DFT results

* Sc<sub>4</sub>HfAl<sub>2</sub> intermetallic (R-3m, rhombohedral): PBEsol density of states within about 0.2 eV of the Fermi level 1.128 states/eV per atom, shear modulus (Hill average) 36.93 GPa, Young's modulus (Hill average) 94.61 GPa, elastic constant C11 134.9 GPa, elastic constant C12 68.47 GPa, elastic constant C13 30.14 GPa
* WMo intermetallic (Fd-3m, cubic), (111) face, 3.6 Å thick layer: r²SCAN+SOC density of states within about 0.2 eV of the Fermi level 1.680 states/eV per atom
* scandium silver germanide (ScAgGe) (P-6m2, hexagonal), (11-20) face, 10.8 Å thick layer: vdW-DF-cx density of states within about 0.2 eV of the Fermi level 0.520 states/eV per atom
* BaPtAuBi2 (P21/m): PBEsol density of states within about 0.2 eV of the Fermi level 0.372 states/eV per atom, shear modulus (Hill average) 22.17 GPa, Young's modulus (Hill average) 60.38 GPa, Poisson's ratio (Hill average) 0.362, longitudinal speed of sound in a polycrystal 2.949 km/s, transverse speed of sound in a polycrystal 1.372 km/s